Calculated properties

1. bromine-doped 2H-MoSe₂ (P63/mmc) at a doping level of 3.2×10²⁰ atoms/cm³ (1% Se-site substitution), bulk layered material, ordered neutral dopants, lattice constants fixed at pristine r2SCAN+rVV10 values, SOC neglected: r2SCAN on r2SCAN+rVV10 geometries (remark: not checked against measurements) mag. moment/dopant 0.37 μB, Br local moment 0.01 μB, magnetic moment on the atoms neighboring Br 0.27 μB
2. near-interfacial H_i defect in an a-La₂O₃/a-HfO₂ stack, 3.8 Å inside a-HfO₂ from interface 1, coordinated by 1 O (q = +1) or by 2 Hf and 2 La (q = -1): r2SCAN (remark: one site in one model; a metastable level in HSE06; its depth differs with its charge; the same calculation in HSE06 missed its lab check) (0/-1) charge transition level above the a-La₂O₃ VBM 0.54 eV
3. monoclinic ZrO₂, Hf–C defect pair (HfZr–CO), charge +4, at a 3-fold site of O, C1 symmetry, atom: the defect's C, with 2 O and 2 Zr as neighbours: r2SCAN (remark: the structure may be metastable in r2SCAN) on-site force constant along the stiffest axis (all other atoms fixed) 51.4 eV/Å², on-site IFC (intermediate axis, other atoms fixed) 42.1 eV/Å², on-site force constant along the softest direction (all other atoms fixed) 12.2 eV/Å²
4. clean Si0.25Ge0.75(001)-2×1, band of the twist of SiH2 bonded to C and Si (mixed with the bend of SiH bonded to two Ge and Si; rock of CH3 bonded to Si; one mode per cell) at the reacting site after the step SiH3CH3(g) → SiH2CH3* + H* (at the two atoms of one dimer (bare Si and bare Si)), 2.5 nm² cell: r2SCAN+rVV10 (remark: the product may have lower forms) harmonic vibrational wavenumber ν̃ 611 1/cm
5. alpha-quartz SiO2 [P3221], C on Si's site next to S on O's site, charge +1, spin 1/2, about C1 symmetry, nucleus: O with 2 Si at 1.61 Å, 3.15 Å from the atom with the most spin: HSE06 ¹⁷O isotropic hyperfine coupling constant -3.24 MHz, anisotropic ¹⁷O hyperfine coupling constant b (A∥ = a + 2b) -1.30 MHz, nuclear quadrupole coupling constant of ¹⁷O -5.40 MHz, electric field gradient asymmetry parameter 0.13, integrated spin magnetization in the atom's Voronoi volume 0.009 electrons, l = 1 component of the spin population in the atom's PAW sphere 0.005 electrons
6. overall reaction Mo(C₆H₆)₂(g) + (2/3) Si₃H₈(g) = MoSi₂(s) + 2 C₆H₆(g) + (8/3) H₂(g): r2SCAN+rVV10//rev-vdW-DF2 (remark: this method missed its lab check, putting depositions too far uphill) ΔE_elec of reaction -3.42 eV, Gibbs reaction energy at 200 °C, all gases at 1 bar each -5.11 eV, Gibbs reaction energy at 300 °C, all gases at 1 bar each -5.44 eV, Gibbs reaction energy at 400 °C, all gases at 1 bar each -5.77 eV
7. MoOCl₃* → MoCl₃* + O* on Mo(110) precovered with 23.2 B/nm², periodic surface cell of 1.12 square nanometres: optB88-vdW//rev-vdW-DF2 (remark: the same calculation in rev-vdW-DF2 missed its lab check on clean surfaces' barriers; the barrier may be too high, as the path starts above the reactants' lowest state) reaction barrier measured from the adsorbed reactant 1.03 eV, Ea,app (from the gas-phase reactant) -2.16 eV, change in transition-state energy from the clean surface, with both energies relative to the gas 2.59 eV
8. gaseous In(MeCp), name: (methylcyclopentadienyl)indium: binary-encounter-Bethe (BEB) theory on G0W0 levels//ωB97X-D3(BJ) (remark: not checked against measurements) k_ion (Maxwellian electrons, kBT = 2 eV) 1.2e-15 m³/s, k_ion (Maxwellian electrons, kBT = 3 eV) 6.9e-15 m³/s, k_ion (Maxwellian electrons, kBT = 5 eV) 3.6e-14 m³/s, k_ion (Maxwellian electrons, kBT = 10 eV) 1.6e-13 m³/s
9. beta-Si₃N₄, P–B defect pair (PSi–BSi), charge +1, C1 symmetry, atom: the defect's P, with 4 N as neighbours: r2SCAN (remark: the defect has a further local mode, which wasn't calculated) largest wavenumber from the one-atom partial Hessian (rest of the lattice frozen) 644 1/cm, ν̃_E (intermediate-stiffness axis, all other atoms fixed) 625 1/cm, single-atom vibrational frequency in the softest direction with all other atoms frozen 593 1/cm
10. an O vacancy with added H and F near the interface of amorphous SiO2 on amorphous InGaZnO4, 1.6 Å into the amorphous SiO2 from interface 1: HSE06 (remark: one site in one model) spin-only total magnetic moment of the supercell, charge state 0 0.00 μB
11. gaseous InMe2Br, name: bromodimethylindium: binary-encounter-Bethe (BEB) theory on G0W0 levels//ωB97X-D3(BJ) (remark: not checked against measurements) total electron ionization cross section at 70 eV 15.4 Å², total electron ionization cross section at 100 eV 14.7 Å², total electron ionization cross section at 200 eV 11.6 Å², total electron ionization cross section at 500 eV 6.81 Å², total electron ionization cross section at 1000 eV 4.15 Å²
12. rutile GeO₂ [No. 136], Co incorporated on the Ge sublattice (CoGe), charge 0, spin 1/2, about D2h symmetry: r2SCAN on HSE06 geometries total spin population on the Co atoms 0.80 electrons, total spin population on the Ge atoms -0.01 electrons, total spin population on the O atoms 0.21 electrons
13. reaction Ru(cymene)(chd)* → Ru(cyclo[C(C(CH3)2)CHCHC(CH3)CHCH])(chd)* + H* on Ru(0001) precovered with 7.5 O per nm², 1.59 nm² cell, chd: 1,3-cyclohexadiene, cymene: p-cymene: RPBE//rev-vdW-DF2 (remark: includes a transfer of charge that depends on the cell, and is probably overstated) reaction barrier measured from the adsorbed reactant 1.34 eV
14. gas-phase ligand exchange Ni(tmeda)Cl2 + Al(C2H5)3 → Ni(tmeda)(C2H5)Cl + Al(C2H5)2Cl, tmeda: tetramethylethylenediamine: collision-limit rate theory on ωB97M-V//ωB97X-D3(BJ) (remark: not checked against measurements; no saddle was found, and the real rate may be far lower; a ground state's spin is unsure) upper bound on log₁₀(k∞/k_coll) at 100 °C -2.9, upper bound on log₁₀(k∞/k_coll) at 200 °C -2.2, upper bound on log₁₀(k∞/k_coll) at 300 °C -1.8, upper bound on log₁₀(k∞/k_coll) at 400 °C -1.5
15. bixbyite In₂O₃ [No. 206], vacancy–Ga defect pair (VIn–GaIn), In sites: CN = 6 to O, d_avg = 2.19 Å, and CN = 6 to O, d_avg = 2.19 Å, M = 1 μB (q = -2), 0 μB (q = -3), metastable at q = -3: DD-r2SCAN (remark: one charge is never the lowest (negative U); such barriers missed their lab check, and real ones can be far lower) classical electron-capture energy barrier from the crossing of the configuration-coordinate curves, initial charge -2 0.07 eV, Marcus barrier for electron capture in charge state -2 0.06 eV
16. Ge–Ge bond scission in Ge(GeH₃)₂(OH)-GeH₃ (Ge cluster model) by aqueous HF₂⁻ in the presence of NH₄⁺, adduct-free direct pathway, 1 M etchant as a preformed complex, 3 added explicit waters: ωB97M-V/SMD//B3LYP-D4 (remark: this method missed its lab check; ωB97M-V's barriers for Ge and SiGe are far above those from measured etch rates) overall free-energy barrier ΔG‡ (25 °C, largest climb from the reactants or any earlier minimum) 128.1 kJ/mol, per-bond log10 TST rate (rate in s⁻¹) for 1 M preassociated etchant at T = 25 °C -9.6
17. Pb₂ZrTiO₆ [No. 160], Ni incorporated on the Zr sublattice (NiZr), Δμi = 0 for all elements, relative to the elemental phases: rev-vdW-DF2 with HSE06 band edges (remark: not checked against measurements) energy of defect formation with the Fermi level at the gap centre 7.44 eV, defect charge state q (EF at midgap) -2 e
18. wurtzite Zn₀.₆₇Mg₀.₃₃O with 4.17% of the anions replaced by Se, zero stress, one Zn₃₂Mg₁₆O₄₆Se₂ special quasirandom structure (SQS): r2SCAN+rVV10 (remark: not checked against measurements) k_t² 13.4 %
19. Al(Me-amd)Cl adsorbed on Al-terminated Ni2Al3(10-11), Me-amd: N,N'-dimethylacetamidinate: r2SCAN+rVV10//rev-vdW-DF2 (remark: the same calculation in rev-vdW-DF2 missed its lab check) energy of formation from Al(s), CH₄(g), NH₃(g), HCl(g) and H₂(g) 0.37 eV
20. the gas-phase dissociative electron attachment e⁻ + Ga(OH)(Me-amd)2 → Ga(Me-amd)2⁻ (rearranged) + OH, Me-amd: N,N'-dimethylacetamidinato: B2GP-PLYP-D3(BJ)//ωB97X-D3(BJ) (remark: not checked against measurements) minimum energy thermochemically required for the reaction at 0 K 3.40 eV
21. clean (100) surface of TiN, surface Ti atom (bonded to 5 N, and to O of the adsorbate; 0.1 Å below the adsorbate-free surface's top heavy atom; one of 3 alike) beside intact adsorbed Si(nPr)(OMe)3, surface coverage 0.56 nm⁻²: r2SCAN on r2SCAN+rVV10 geometries Ti Bader charge (ground state) 1.89 e, Ti Bader charge (core-hole state, incl. hole charge) 1.51 e, range of initial-state Ti 2p3/2 core-level shifts among like atoms (max − min) 0.10 eV
22. otherwise clean Si(001)-2×1, with its top layer of Ge, band of the Ge-H stretch of GeH bonded to Ge and two Si (one mode per cell) at the reacting site after the step SiH2* → SiH* + H* (bridging neighbouring atoms of two dimers in one row (Ge and Ge)), 2.4 nm² cell: r2SCAN+rVV10 (remark: not checked against measurements; the product may have lower forms) infrared intensity I⊥ (per cell, field perpendicular to the surface plane) 16 km/mol
23. WSe₂, W primary knock-on atom (PKA), 2H polytype, 6-fold Se-coordinated, 150-atom supercell at 0 K, r2SCAN+rVV10 lattice constants, recoil along [-0.32 1 -0.68 -0.47], 16° from the nearest bond direction, impact parameter 0.7 Å to the Se atom 2.4 Å ahead, single trajectory at a 39.1 eV recoil: r2SCAN molecular dynamics final count of defect atoms (interstitials + shifted atoms + antisites) 3, number of same-species replacements 0.00, final PKA displacement 3.6 angstrom
24. Ga-Zn-O in the amorphous phase (Ga:Zn at. ratio 1:2), Zn atom (bonded to 4 O; 2.95 Å from the defect) at interstitial H (charge -1; as a hydroxyl; nearest metals Zn at 2.4 Å, Zn at 2.4 Å, Zn at 2.7 Å, Zn at 2.9 Å and Ga at 3.3 Å): HSE06 on r2SCAN geometries (remark: such values missed their lab check; a learned potential made the glass; metals trap two of the electrons, and in HSE06 such forms are almost never as stable as charge +1; includes a lasting rearrangement of the glass) ⁶⁷Zn quadrupolar coupling constant C_Q 18.8 MHz
25. HfO2 [Pca21], Sc on Hf's site next to a vacancy of O, charge +2, spin 1/2, on the O site with 3 Hf at a mean 2.10 Å, about C1 symmetry, nucleus: Hf with 7 O at 2.03 to 2.24 Å, 2.24 Å from the atom with the most spin: DD-PBE0 on HSE06 geometries (remark: the electron may be partly the host's own) integrated spin magnetization in the atom's Voronoi volume -0.012 electrons
26. B-Ta₂O₅, Co incorporated on the Ta sublattice (CoTa): r2SCAN number of singly occupied orbitals in the +5 charge state 3, number of singly occupied orbitals in the 0 charge state 2, number of singly occupied orbitals in the -3 charge state 3, Co site-projected magnetic moment inside the PAW augmentation sphere, defect charge +5 1.21 μB, Co site-projected magnetic moment inside the PAW augmentation sphere, defect charge 0 1.04 μB, Co site-projected magnetic moment inside the PAW augmentation sphere, defect charge -3 2.67 μB
27. ZnTe, B at the Zn position, charge +1, no free-carrier scattering, 1e20 defects/cm³: PBEsol (partly with r2SCAN force constants) + T-matrix and Boltzmann transport (remark: the same calculation in r2SCAN missed its lab check on dopants that give free carriers; the defect's scattering is probably a little low) κ_lat at room temperature with the defect modeled as a pure force-constant perturbation 17.3 W m-1 K-1
28. In-Ga-O in the amorphous phase (In:Ga at. ratio 1:5), O atom (bonded to 3 Ga; 3.08 Å from the defect) at an O vacancy with one H 2.2 Å away (charge -1; as H on metal; the missing O was bonded to 3 Ga; the metals nearest to the vacant site are Ga at 1.5 Å, Ga at 1.6 Å, Ga at 2.2 Å, In at 3.2 Å and Ga at 3.4 Å): HSE06 on r2SCAN geometries (remark: such values missed their lab check; a learned potential made the glass; metals trap two of the electrons, and in HSE06 such forms are almost never as stable as charge +1) nuclear quadrupole coupling constant C_Q of ¹⁷O 5.04 MHz
29. (V_O + F) complex near the interface of an amorphous Al₂O₃ layer on SnO(001), SnO side of interface 1, d = 2.7 Å: r2SCAN+rVV10 (remark: one site in one model; includes a wider rearrangement of the stack; not checked against measurements) binding energy with respect to atomic F (positive = exothermic binding), q = +1 → +1 4.91 eV
30. Al(CH₃)Cl₂* → Al(CH₃)Cl* + Cl* on the Al-terminated NiAl(100) surface: harmonic transition-state theory on optB88-vdW//rev-vdW-DF2 (remark: the same calculation in rev-vdW-DF2 missed its lab check on barriers) log₁₀ of the forward rate constant kf (s⁻¹) at 200 °C 10.6, log₁₀ of the forward rate constant kf (s⁻¹) at 300 °C 11.0, log₁₀ of the forward rate constant kf (s⁻¹) at 400 °C 11.3, log10 of the site-normalized backward rate constant in s⁻¹ at unit coverages, 300 °C 11.1, log10 γ at 300 °C, γ = reaction probability per gas-surface collision 0.0
31. gaseous Ru(CH2CHCH2)2(SiH2Cl)Cl: ωB97X-D3(BJ) (remark: a species has a lower, rearranged form) magnitude of the dipole moment 4.55 D
32. reaction CH3OH* → CH3* + OH* on Ir(211) precovered with 1.6 hfac per nm², 1.82 nm² cell, hfac: hexafluoroacetylacetonate: harmonic transition-state theory on optB88-vdW//rev-vdW-DF2 (remark: the same calculation in rev-vdW-DF2 missed its lab check on clean surfaces' barriers) log₁₀ of the forward rate constant kf (s⁻¹) at 200 °C -2.8, log₁₀ of the forward rate constant kf (s⁻¹) at 300 °C 0.1, log₁₀ of the forward rate constant kf (s⁻¹) at 400 °C 2.1, log10 of the site-normalized backward rate constant in s⁻¹ at unit coverages, 300 °C -5.6